First-principles data

transition-state theory on r2SCAN+rVV10 gives the reaction O-[C3H9Si]* + MoO2Cl2 → O-MoOCl2(O[C3H9Si])* at a full inhibitor layer of (dimethylamino)trimethylsilane (bound by SiMe3(NMe2) + H* → SiC3H9* + C2H7N; 2.0 per nm²) on β-Si$_3$N$_4$(0001) surface terminated with 6.0 OH nm⁻² and 6.0 NH nm⁻² (1.50 nm² cell, gas at 10 Pa) (remark: not checked against measurements; the slab has a lower form; with estimated vibrations) a base-10 logarithm of the Arrhenius A factor for reaction from the adsorbed precursor state in s⁻¹ at 400 °C of 12.4 and a log10 of the rate constant from the adsorbed state in s⁻¹ at 400 °C of -5.8.

transition-state theory on r2SCAN+rVV10 gives the reaction Ru(C6H6)(chd) → Ru(C6H6)* + chd (with further changes of bonds; Ru(C6H6)(chd) = (benzene)(1,3-cyclohexadiene)ruthenium) on methylated amorphous SiO2 (a model of SiOCH), with 2.8 Si-CH3 and 1.4 OH per nm² (1.45 nm² cell, gas at 10 Pa) (remark: this method missed its lab check on sticking probabilities; a lower path may exist; one patch of a glass that a learned potential made; other bonds change too; the slab may have a lower form; with estimated vibrations) a base-10 logarithm of the Arrhenius A factor for reaction from the adsorbed precursor state in s⁻¹ at 250 °C of 11.7 and a log10 of the rate constant from the adsorbed state in s⁻¹ at 250 °C of -8.0.

transition-state theory on r2SCAN+rVV10 predicts that the reaction Ru(PhEt)(Et-chd) → Ru(PhEt)* + Et-chd* (Ru(PhEt)(Et-chd) = (1-ethyl-1,4-cyclohexadiene)(ethylbenzene)ruthenium) at a full inhibitor layer of butanal (bound by butanal → C4H7O* + ½ H2; 3.8 per nm²) on clean Ru(0001) (1.57 nm² cell, gas at 10 Pa) (remark: not checked against measurements; a surface atom is drawn up, over an unknown barrier; from a constrained structure, not a true saddle; its electronic state is in doubt; the inhibitors move aside, over an unknown barrier; with estimated vibrations) has a base-10 logarithm of the Arrhenius A factor for reaction from the adsorbed precursor state in s⁻¹ at 250 °C of 15.0 and a log10 of the rate constant from the adsorbed state in s⁻¹ at 250 °C of -36.9.